{"compound": "otherwise H-covered Si(110)", "system": "reaction SiH2Br2(g) → SiH2Br* + Br* (dissociative adsorption) at two bonded surface atoms (bare Si and bare Si), 1.25 nm² cell", "method": "r2SCAN+rVV10", "remark": "its k-points omit Γ, so the gap may be too wide", "highest occupied level of the slab (before the step, relative to vacuum) [eV]": -5.14, "lowest unoccupied level of the slab (before the step, relative to vacuum) [eV]": -4.16}
{"compound": "β-Si3N4(0001) with surface group densities of 6.0 nm⁻² for NH2 and 6.0 nm⁻² for NH", "system": "etch step (*N)2TiF2 + HF(g) → (*N)TiF3 + *NH (HF breaking the Ti-N back bond; once the site has reacted with 1 HF; Ti in place of the reacting Si atom; the site also has a dative bond to *NH2), 1.50 nm² surface cell", "method": "r2SCAN+rVV10", "highest occupied level of the slab (before the step, relative to vacuum) [eV]": -4.66, "lowest unoccupied level of the slab (before the step, relative to vacuum) [eV]": -2.15}